- zinc blende GaAs, hydrogen in an interstitial position complexed with an arsenic-on-gallium antisite (H$_{i}$–As$_{Ga}$), charge state +1, C_3v symmetry: PBEsol at r2SCAN's lattice H–As bond length at the defect (64-site supercell, single k-point) 1.568 Å